DFT results

Calculations on aqueous [WO2(C2H4NO2)(OH)2]⁻ (distorted octahedral, singlet, ligand bound by 1 O on N and 1 carbonyl O, protonated at amide N; ligand, in any protonation state: acetohydroxamate) with ωB97M-V/SMD//B3LYP-D4 with no outer waters yield a HOMO energy of -8.912 eV, a LUMO eigenvalue (state may have diffuse character) of 0.953 eV, a solvation free energy (continuum model) of -343.6 kJ mol⁻¹ and a dipole moment about the center of mass of 14.76 D.
Calculations on a vacancy of Zr in ZrSiO4 in I41/amd (net spin 0 μB at charge -2 and 1 μB at charge -3) with DD-r²SCAN (remark: a lower electronic state was found; one charge is never the lowest (negative U); such values missed their lab check) yield a relaxation energy in charge state -2, from the equilibrium geometry of charge state -3 of 3.03 eV and a relaxation energy in charge state -3, from the equilibrium geometry of charge state -2 of 5.00 eV.
Calculations on the complex formed by a Lu dopant on a Hf site and an Y dopant on a Hf site in m-hafnia (charge 0, atom: Lu with 7 O at 2.13 to 2.32 Å, part of the defect) with r²SCAN ΔSCF (remark: such values missed their lab check, which had only other elements) yield a Lu 4d BE shift referenced to the lutetium-on-hafnium defect with charge -1 of 0.54 eV, an initial-state component of the Lu 4d XPS chemical shift, referenced to lutetium substituting for hafnium in the -1 charge state of 0.57 eV and a final-state relaxation contribution to the Lu 4d BE shift (reference: Lu on the Hf sublattice at charge -1) of -0.03 eV.
Calculations on H2O2 on 1 ML H-capped Si(110) (one H atop each top Si) (coverage 0.80 per nm², intact) with rev-vdW-DF2//r²SCAN+rVV10 (remark: not checked against measurements; at best metastable, as a reacted form is lower in r2SCAN+rVV10) yield an E_slab+ads − E_slab − E_ads,free of -0.19 eV.
Calculations on an O atom (bonded to 3 Ga and 1 Zn; 3.39 Å from the defect) at an O vacancy (charge 0; the missing O was bonded to 3 Ga; nearest metals Ga at 1.6 Å, Ga at 1.7 Å, Ga at 2.1 Å, Zn at 2.8 Å and Ga at 3.0 Å) in amorphous Ga-Zn oxide (Ga:Zn = 5:1) with DFT-r2SCAN (remark: such values missed their lab check; a learned potential made the glass) yield a ¹⁷O quadrupole coupling constant (C_Q) of 2.89 MHz and a quadrupolar asymmetry parameter η_Q of 0.17.
Calculations on O-vacancy defect near the interface between Al2O3 and Ge(001) (2.5 Å into the amorphous Al2O3 from interface 1, the upper (001) face of Ge against Al2O3, total charge +1, reaction: H in the O vacancy → the vacancy + H on a nearby anion) with DFT-HSE06 (remark: one path at one site in one model; an end point may not be fully relaxed; the path dips below its start; the path dips below its end; not checked against measurements) yield an energy of reaction (final minus initial state) of 2.05 eV.
With r²SCAN+rVV10, we obtain for the tetragonal (P42/nmc) phase of ZrO2 with cation-site La on 6.25% of cation sites and anion-site Cl on 3.12% of anion sites (stress-free, one quasi-random Zr30La2O62Cl2 cell) (remark: the tetragonal cell is distorted, and is tetragonal only on average) an effective number of nearest neighbors of La of 7.3, a mean bond distance of La to its bonded neighbours of 2.431 Å, an effective number of nearest neighbors of Zr of 6.5, a mean bond distance of Zr to its bonded neighbours of 2.150 Å, an effective number of nearest neighbors of Cl of 3.5 and a mean bond distance of Cl to its bonded neighbours of 2.622 Å.
With HSE06 on r²SCAN geometries, we obtain for an O atom (bonded to 1 In, 1 Ga and 1 Zn; 3.28 Å from the defect) at an O vacancy with one H 3.9 Å away (charge -1; as H on metal; the missing O was bonded to 1 In, 2 Ga and 1 Zn; the metals nearest to the vacant site are Ga at 1.8 Å, In at 2.0 Å, In at 2.2 Å, Zn at 2.5 Å and In at 3.2 Å) in amorphous indium gallium zinc oxide with an atomic ratio of In:Ga:Zn = 1:2:1 (remark: such values missed their lab check; a learned potential made the glass; the structure isn't a minimum in HSE06; metals trap two of the electrons, and in HSE06 such forms are almost never as stable as charge +1) a ¹⁷O quadrupole coupling constant (C_Q) of 5.18 MHz.
With rev-vdW-DF2 with HSE06 band edges, we obtain for an Au dopant on a Sc site in cubic scandia in Ia-3 (on the 24d site with 6 O neighbours at a mean 2.12 Å, with the pure elements as reservoirs) (remark: not checked against measurements) a ΔH_f (E_F = E_VBM + E_g/2) of 9.87 eV and a ground-state defect charge for E_F − E_V = E_g/2 of 0.00 e.
Calculations on the nearest metal to an H on metal at an O vacancy holding one H (charge -1; with two electrons trapped on metals) in amorphous In-Ga-Zn oxide (In:Ga:Zn = 3:1:1) with HSE06 on r²SCAN geometries (remark: such values missed their lab check; a learned potential made the glass; most sites may ionize in a larger cell; some sites aren't minima in HSE06; some sites include a lasting rearrangement of the glass; most sites are probably less stable than at charge +1) yield a mean abs(C_Q) of ⁶⁷Zn for 14 sites with Zn as that atom of 18.8 MHz, a lowest absolute value of C_Q(⁶⁷Zn) across 14 Zn-occupied sites of 6.0 MHz, a ⁶⁷Zn C_Q magnitude (max of 14 Zn sites) of 27.7 MHz, a 1σ spread in the magnitude of C_Q(⁶⁷Zn) across 14 Zn sites of 6.2 MHz, a ⟨abs(C_Q)⟩ of ⁶⁷Zn over 9 sites bonded to 3 O and 1 H of 17.9 MHz and a ⟨abs(C_Q)⟩ of ⁶⁷Zn over 4 sites bonded to 4 O and 1 H of 23.8 MHz.
With DFT-r2SCAN, we obtain for a freestanding 4.12 nm thick membrane with (001) surface orientation, made of tetragonal niobium arsenide (NbAs) in I41md (28 atomic layers, unlike faces with the top one Nb-terminated, 300 K, current along the more conductive in-plane <100> axis, by projection on atomic spheres) (remark: magnetic here, unlike the bulk, perhaps spuriously; very sensitive to the Fermi level) a ballistic conductance projected onto layer 25 from the top (Nb), normalised to the total of 6.5 %, a ballistic conductance projected onto layer 26 from the top (As), normalised to the total of 1.5 %, a ballistic conductance projected onto layer 27 from the top (Nb), normalised to the total of 8.6 % and a ballistic conductance projected onto layer 28 from the top (As), normalised to the total of 7.9 %.
With LAK on r²SCAN geometries, we obtain for orthorhombic MgZnO2 (Pmc2₁) doped with Si at 3.12% of the Zn sites, i.e. 6.6×10²⁰ Si per cm³ (ordered alloy, periodic array of neutral dopants, at the undoped r2SCAN lattice, no spin-orbit coupling) (remark: not checked against measurements) a calculated host bandgap before doping of 2.854 eV.